Compound & Functional & r(C···H) of the scissile bond in the transition structure [Å] & Imaginary frequency of the transition state (magnitude, rigid slab) [1/cm] & net Bader charge of the adsorbate at the transition state [e] & Zero-point energy correction to the forward activation energy [eV] \\
\hline
CH$_3$CH(CH$_3$)OH* → CH$_3$CH(CH$_2$)OH* + H* on Ru(0001) & rev-vdW-DF2 & 1.52 & 944 & -0.12 & -0.15 \\